Calculated properties

According to GGA-PBEsol, Au at the Cu position in Sc5Fe2Cu (Fmmm, No. 69) (1 in 4) has a ΔE_sub of -1.56 eV. According to HSE06, Ga at the Al position in TaRuCoAl (F-43m, No. 216) (1 in 8) has a ΔE_sub of 0.60 eV.